Computed values

| Formula | Symmetry | Case | Method | Remark | Result |
|---|---|---|---|---|---|
| L10 PtV | - | - | optB86b-vdW | - | lowest optical-branch frequency at the BZ center (negative for an imaginary mode) 170.1 cm^-1 |
| tetragonal AlLuOY$_2$ | #123 | at a pressure of 5 GPa | DFT (r2SCAN) | without LO-TO splitting | top zone-centre optical mode 465 cm^-1 |